Calculated properties

We ran r²SCAN on SiC (space group #216) (in tension along [221], other stresses relaxed) and found that its d_min(Si–C) at peak stress (neighbor pairs of the unstrained lattice) is 1.87 Å and its largest separation of initially neighbouring silicon and carbon atoms at the highest stress reached is 2.23 Å.